{"formula": "MgZr3N", "sg": "Pmmm", "case": "at 8 GPa", "xc": "GGA-PBEsol", "volume per atom [Å3/atom]": 17}